First-principles data

When orthorhombic PrTc4Si2 (space group #65) is calculated with r²SCAN, the D_calc is 8.25 g cm⁻³, the ΔE vs. competing phases is 24 meV/atom and the density of states at the Fermi energy is 0.80 per eV per atom. We ran r²SCAN on O3-NaScO2 and found that its E_form is -3.1 eV/atom.